Computed values

According to rev-vdW-DF2//r2SCAN+rVV10, the reaction O-H* + O-GaCl2* → (O)2GaCl* + HCl (later ligand exchange; following O-H* + GaCl3 → O-GaCl2* + HCl; the grafted Ga is bonded to one O and two OH of the surface) on β-phase Ga2O3(010) surface after hydroxylation, with areal densities of 5.8 nm⁻² for terminal OH and 5.8 nm⁻² for bridging OH (surface cell area 1.37 nm²) (remark: r2SCAN+rVV10 missed its lab check on barriers; a lower path may exist; the saddle may be that of another motion) has an activation energy of 1.30 eV, an activation energy of the reverse reaction starting from the adsorbed products of 0.10 eV and an E_a,overall incl. desorption (largest energy increase from any state to a later one) of 1.54 eV.
At the harmonic transition-state theory on RPBE//rev-vdW-DF2 level, the formation of SiH3SiH2SiH2* and H* from Si3H8* on the Co/Si-terminated CoSi(100) slab at an initial coverage of 13.7 Si* per nm² (1.17 nm² surface supercell) (remark: the reactant is unbound in this method, so this means little) shows a log10 of the forward rate coefficient in s⁻¹ at 200 °C of 3.3, a log10 of the forward rate coefficient in s⁻¹ at 300 °C of 4.7 and a log10 of the forward rate coefficient in s⁻¹ at 400 °C of 5.8.
According to B3LYP-D4/C-PCM, the first intermediate in the aqueous cleavage of the Si-O bond of SiF2-O in the ring SiF2O(SiH2O) (a cluster model of strained SiO2) by H3PO4 (3 further explicit waters, etchant at 1 mol/L, associative path; at this point: adduct) has a d(Si–O) for the bond to the leaving group of 1.703 Å.
According to HSE06-D3(BJ)//r2SCAN+rVV10, the reaction Ga* + F* + SiI4(g) → GaI* + SiFI3(g) at the added Ga atom (originally bonded to 6 F) on GaF3(01-12) with one added GaF3 unit (surface unit cell of 2.01 nm²) (remark: not checked against measurements) has a reaction energy for uptake of the ligand of -1.03 eV.
According to r²SCAN, magnesium at the indium position next to silicon at the indium position in bixbyite In2O3 (charge 0, C1 symmetry, local vibrational mode: the 2nd highest of 6 found about its light atoms, mainly a stretch of O-Si) (remark: the structure may be metastable in r2SCAN; further local modes may be missing) has a fractional contribution to the mode's kinetic energy from the larger contributor of 2 oxygen atoms 1.69 Å from the defect's silicon of 0.53, a mode kinetic energy fraction on the defect Si of 0.20, a fraction of the mode's kinetic energy on an O atom 1.69 Å from the defect's Si (smaller fraction of 2 such atoms) of 0.17, a squared amplitude of the normalised mass-weighted eigenvector on one O atom at a distance of 1.67 Å from the defect Si of 0.04 and an angular deviation from ⟨110⟩ of the motion of the silicon atom in the defect of 12 deg.
At the r2SCAN+rVV10 level, a shorted capacitor of wurtzite Al0.67Sc0.33N (0001) between Ti-ended TiN(111) electrodes (8 cation planes thick, ordered alloy with zigzag chains of the rarer cation, rock-salt TiN strained to fit the film, abrupt single-domain model, with 1/3 H added for each outermost cation at its top interface, polarized toward the top interface, planes counted from the interface that the polarization points away from) (remark: not checked against measurements; the electrode is strained by up to 5.6%) shows an average cation Bader charge in cation layer 7 of 2.23 e and an average cation Bader charge in cation layer 8 of 1.82 e.
At the DD-r2SCAN level, P on Ga's site in zinc-blende GaP (space group F-43m) (net spin 1 μB at charge +1 and 0 μB at charge 0) (remark: one vibration describes it poorly; such values missed their lab check) shows an effective phonon frequency ħΩ for charge state +1 in the +1/0 configuration coordinate diagram of 25 meV, a Huang–Rhys factor S for relaxation in charge state 0 from the geometry of charge state +1 of 13 and an effective phonon frequency ħΩ for charge state 0 in the +1/0 configuration coordinate diagram of 25 meV.
According to rev-vdW-DF2//r2SCAN+rVV10, the reaction Pd(CH3CN)* + 2 Cl* → Pd vacancy + PdCl2(CH3CN)(g) at a top Pd atom (originally bonded to 4 Cl) on α-PdCl2(110) (1.55 nm² cell) (remark: not checked against measurements; a state may be metastable) has an etch product desorption energy of 3.40 eV.